First-principles data

Crystal  Symmetry  Case  Theory  Conduction band minimum below the vacuum level [eV]
CaMoO3  P21/c  (100) surface, ending in CaO over O, from the bulk band edges  HSE06  1.34
triclinic perovskite bismuth nickelate(1 1 2) surface  -  top layer O, then O and 2 O, from the bulk band edges  r²SCAN+U  5.50
tetragonal HZO(1 0 1) surface  P-4m2  top layer O, then O and HfZr, from the bulk band edges  r2SCAN  2.68
monoclinic C6H8CdN10O4(1 1 -1) surface  C2/c  top layer H (out of NH), then H (out of CH), N (out of ON), Cd, O (out of ON), C (out of CH), CO, N (out of NH) and NH2, from the bulk band edges  HSE06  1.48